In6Te3SeS2, sheet / PBEsol / alloy formation energy referenced to the corresponding In₂TeSe and In₂TeS sheets: -0.883 meV/atom
In₄Te₂SeS, nanosheet / r2SCAN (remark: doubtful: it includes the strain energy of another functional's geometry) / alloy formation energy referenced to the corresponding In₂TeSe and In₂TeS sheets: -0.458 meV/atom